First-principles data

Within r²SCAN, orthorhombic ScGaAl2O6 in Pna2_1, no. 33 is found to have an energy separation to the next conduction band at the CBM of 0.83 eV, a minimum splitting between the top two valence bands near the VBM of 0.00 eV, a smallest principal effective mass of holes of 3.81 mₑ, a largest principal effective mass of holes of 6.70 mₑ, a magnitude of the exchange splitting of the valence band edge of 0.00 eV and a separation ΔE between the top valence band and the next lower band at the hole band edge of 0.03 eV.
Cu2CdZnTe4 in Pmn21 was studied in r²SCAN, where its net transport spin polarization along the majority-spin direction equals 0.00 %, its minimum plasma frequency over all directions equals 2.69 eV, its maximum directional plasma frequency ωp,max equals 3.24 eV, its ρ × λ equals 22.6 10⁻¹⁶ Ω m², its resistivity–mean free path product along the most favorable axis equals 20.6 10⁻¹⁶ Ω m² and its ρ0λ along the worst transport axis equals 27.5 10⁻¹⁶ Ω m².